First-principles data

PBEsol on HSE06 bands + SOC gives zinc-blende BP (-1% uniaxial strain along [110]) an electron mobility at 300 K (mean over directions) of 1665 cm²/(V s), an electron mobility at 300 K (along the stress) of 1343 cm²/(V s), an electron mobility at 300 K (across the stress, on average) of 1826 cm²/(V s), a hole mobility at 300 K (mean over directions) of 2571 cm²/(V s), a hole mobility at 300 K (along the stress) of 4414 cm²/(V s) and a hole mobility at 300 K (across the stress, on average) of 1650 cm²/(V s). Measurements on unstrained BP (F-43m) find an electron mobility of 40 cm²/(V s) (300 K) and a hole mobility of 70 cm²/(V s) (300 K).